Simulation summary

HSE12s predicts that the (0 1 0) facet of orthorhombic GeSiCSn (Pmm2, no. 25) (5.6 Å thick) (remark: doubtful: it includes the strain energy of another functional's geometry) has a surface energy of 1.32 J/m^2.

HSE12 predicts that the (0 1 0) facet of orthorhombic TiCoAl4 (Amm2, no. 38) (3.9 Å thick) (remark: doubtful: it includes the strain energy of another functional's geometry) has a surface energy of 1.62 J/m^2.

r2SCAN predicts that the (010) surface of Pt5PdGe2Si (Amm2) (17.1 Å film) has a surface energy of 1.35 J/m^2.

TM predicts that the (100) surface of MgIrGe (P4/nmm) (10.2 Å film) (remark: doubtful: it includes the strain energy of another functional's geometry) has a surface energy of 1.66 J/m^2.